First-principles data

* cubic Y₃Pd₂₀P₆ (Fm-3m): r2SCAN mean Bader charge (Y) 1.83 e, mean Bader charge (Pd) -0.25 e, mean Bader charge (P) -0.08 e
* rhombohedral BiZrS₂ (R-3m): r2SCAN mean Bader charge (Bi) 0.40 e, mean Bader charge (Zr) 1.99 e, mean Bader charge (S) -1.20 e
* monoclinic PdPtIn (P2₁/m): r2SCAN mean Bader charge (Pd) -0.24 e, mean Bader charge (Pt) -0.64 e, mean Bader charge (In) 0.88 e
* monoclinic CdFe₂I₈ (C2/m): r2SCAN+U+rVV10 mean Bader charge (Cd) 0.90 e, mean Bader charge (Fe) 1.14 e, mean Bader charge (I) -0.40 e
* triclinic C₉H₁₆N₂O₃ (P-1): r2SCAN+rVV10 mean Bader charge (C) 0.55 e, mean Bader charge (H) 0.08 e, mean Bader charge (O) -1.22 e, mean Bader charge (N) -1.29 e
* HfTi3Sn2C2 (P3m1): r2SCAN mean Bader charge (Hf) 1.57 e, mean Bader charge (Ti) 1.50 e, mean Bader charge (Sn) -0.90 e, mean Bader charge (C) -2.14 e
* rhombohedral KLi₂LaI₆ (R3): r2SCAN+rVV10 mean Bader charge (K) 0.83 e, mean Bader charge (Li) 0.91 e, mean Bader charge (La) 1.90 e, mean Bader charge (I) -0.76 e
* tetragonal Ca₂NiCoO₆ (I4/m): r2SCAN+U mean Bader charge (Ca) 1.62 e, mean Bader charge (Ni) 1.51 e, mean Bader charge (Co) 1.78 e, mean Bader charge (O) -1.09 e
* hexagonal LaPd₂Zn₃ (P6/mmm): r2SCAN mean Bader charge (La) 1.49 e, mean Bader charge (Pd) -0.78 e, mean Bader charge (Zn) 0.02 e
* tetragonal Li₄Au₂CdAl (P-4m2): r2SCAN mean Bader charge (Li) 0.85 e, mean Bader charge (Au) -2.19 e, mean Bader charge (Cd) -0.29 e, mean Bader charge (Al) 1.27 e
* ZrTi5Fe6 (Cmmm): r2SCAN mean Bader charge (Zr) 1.30 e, mean Bader charge (Ti) 1.31 e, mean Bader charge (Fe) -1.31 e
* triclinic Li₄TlMn₃Cl₁₂ (P1): r2SCAN+U+rVV10 mean Bader charge (Li) 0.91 e, mean Bader charge (Tl) 0.80 e, mean Bader charge (Mn) 1.51 e, mean Bader charge (Cl) -0.75 e